DFT results

compound  case  theory  IAO net charge q(Co) [e]  mean intrinsic atomic orbital charge per benzotriazole ligand [e]  mean q_IAO per H₂O ligand [e]  IAO charge on the most positive H [e]  spin population at the Co center
Co(C₆H₅N₃)₂(H₂O)₄²⁺ (aq)  octahedral, quartet, ligand bound by 2 ring N, protonated at ring N ×2; ligand, in any protonation state: benzotriazole  ωB97M-V/SMD//B3LYP-D4 with no outer waters  1.41  0.13  0.09  0.435  2.78